First-principles data

Q: What does DFT-r2SCAN give for RhNbGe (F-43m, no. 216)?
A: The highest polar longitudinal frequency is 290 cm-1.

Task: estimate the r2SCAN and r2SCAN+rVV10 result for CaCl2·6H2O (P321).
Answer: highest polar longitudinal frequency 3668 cm-1

Task: estimate the DFT-r2SCAN result for CoAsS (P213).
Answer: highest polar longitudinal frequency 400 cm-1

Task: estimate the r2SCAN+U and HSE06 result for VTaZrO6 (P4_2nm, no. 102).
Answer: highest polar longitudinal frequency 804 cm-1

Task: estimate the r2SCAN and r2SCAN+rVV10 result for CoY7I12 (R-3, no. 148).
Answer: highest polar longitudinal frequency 269 cm-1

Task: estimate the r2SCAN and r2SCAN+rVV10 result for SnHgRb2Te4 (I-42m, no. 121).
Answer: highest polar longitudinal frequency 196 cm-1

Q: What does DFT-r2SCAN give for ZrCaGe2O7 (C2, no. 5)?
A: The highest polar longitudinal frequency is 924 cm-1.

Task: estimate the r2SCAN+U and HSE06 result for HoCrO3 (Pnma).
Answer: highest polar longitudinal frequency 730 cm-1

Q: What does DFT-r2SCAN give for ε-bismuth trioxide?
A: The highest polar longitudinal frequency is 606 cm-1.

Q: What does DFT-r2SCAN give for Nb2BaO4 (Pbcm, no. 57)?
A: The highest polar longitudinal frequency is 680 cm-1.

Q: What does DFT-r2SCAN give for Pt3Mg2O8 (R-3m, no. 166)?
A: The highest polar longitudinal frequency is 675 cm-1.

Q: What does r2SCAN and r2SCAN+rVV10 give for HgAs2 (P-3m1)?
A: The highest polar longitudinal frequency is 44 cm-1.

Q: What does r2SCAN+rVV10 and HSE06 give for C6H8MnN8O4 (Pnnm, no. 58) (remark: has imaginary modes)?
A: The highest polar longitudinal frequency is 3459 cm-1.

Q: What does r2SCAN and HSE06 give for Zn2CuBaF8 (P-1, no. 2)?
A: The highest polar longitudinal frequency is 537 cm-1.

Task: estimate the r2SCAN and r2SCAN+rVV10 result for CaSr2Ba3S6 (C2/m, no. 12).
Answer: highest polar longitudinal frequency 287 cm-1

Q: What does r2SCAN and HSE06 give for PuF3 (plutonium(III) fluoride) (P6_3/mmc, no. 194)?
A: The highest polar longitudinal frequency is 458 cm-1.

Task: estimate the DFT-r2SCAN result for CaC2O2N2 (calcium cyanate) (R3c, no. 161).
Answer: highest polar longitudinal frequency 1613 cm-1

Task: estimate the r2SCAN and r2SCAN+rVV10 result for SnBi2BaS6 (R3, no. 146).
Answer: highest polar longitudinal frequency 319 cm-1

Q: What does r2SCAN+U give for CoAsO4 (I4_1md, no. 109)?
A: The highest polar longitudinal frequency is 846 cm-1.

Q: What does r2SCAN and HSE06 give for Cu2O(SO4) (copper(II) oxysulfate) (C2/m, no. 12)?
A: The highest polar longitudinal frequency is 1279 cm-1.

Task: estimate the DFT-r2SCAN result for VNaO2F2 (P2_1, no. 4).
Answer: highest polar longitudinal frequency 1095 cm-1

Task: estimate the r2SCAN and HSE06 result for CuSnP2O8 (P2_1/m, no. 11).
Answer: highest polar longitudinal frequency 1253 cm-1

Task: estimate the PBEsol+U result for Ag2BaF6 (P-31m, no. 162).
Answer: highest polar longitudinal frequency 464 cm-1

Q: What does DFT-r2SCAN give for B4C (tetraboron carbide) (Cm, no. 8)?
A: The highest polar longitudinal frequency is 1651 cm-1.

Task: estimate the r2SCAN and r2SCAN+rVV10 result for GeBr2F10 (P2_1/c, no. 14).
Answer: highest polar longitudinal frequency 731 cm-1

Task: estimate the DFT-r2SCAN result for HfCaLi2F8 (I-4, no. 82).
Answer: highest polar longitudinal frequency 602 cm-1

Task: estimate the r2SCAN and r2SCAN+rVV10 result for Rb3SbS3 (P2_13, no. 198).
Answer: highest polar longitudinal frequency 343 cm-1

Q: What does r2SCAN+U and HSE06 give for NiLi2Ge3O8 (P4_332, no. 212)?
A: The highest polar longitudinal frequency is 729 cm-1.

Task: estimate the DFT-r2SCAN result for orthorhombic neodymium gallium oxide.
Answer: highest polar longitudinal frequency 649 cm-1

Task: estimate the r2SCAN+rVV10 and HSE06 result for CoC6O2N6H8 (C2/m, no. 12) (remark: has imaginary modes).
Answer: highest polar longitudinal frequency 3367 cm-1

Task: estimate the r2SCAN and r2SCAN+rVV10 result for ordered CuGa0.5Al0.5Te2 (I-4, no. 82).
Answer: highest polar longitudinal frequency 318 cm-1

Task: estimate the PBEsol+U result for Cu3BaO4 (Cmmm, no. 65).
Answer: highest polar longitudinal frequency 611 cm-1